Simulation summary

Formula	Symmetry	Case	Theory	Remark	Result
Y2Cr3Al	R-3m, #166	-	TASK	-	DOS within ~0.4 eV of EF 1.177 states/eV per atom
Sr4Pd6Zn2Al7Ga	I-42m, #121	-	HSE06	-	calculated bandgap energy 0.00 eV
TaWCr4	F-43m, #216	-	r2SCAN	-	lattice constant a 6.829 Å
YPdGa2Al4	P4/mmm, #123	neutral Pd vacancy, 32-atom supercell, elemental reference states	WC	doubtful: it includes the strain energy of another functional's geometry	formation enthalpy 2.97 eV
AlIn8As9	Cm, #8	intermediate pair	WC	doubtful: it includes the strain energy of another functional's geometry	energy of the pair relative to the two isolated defects -0.051 eV
germanium carbide (GeC)	P3m1, #156	B substitutional on C (site 4 of 5), 1/15 substitution	GFN1-xTB (tight binding)	-	calculated largest gap near EF 2.705 eV; calculated HOMO-LUMO gap 0.000 eV
Mg6AuBi2	P-62m, #189	neutral Mg vacancy (10-fold site), 27-atom supercell, elemental reference states	PET-OMAD-S (machine-learned potential)	-	formation enthalpy 1.25 eV
Ba4P2S	I41/amd, #141	N substitutional on P, 1/8 substitution	M08-HX	-	calculated largest gap near EF 2.896 eV; calculated HOMO-LUMO gap 2.896 eV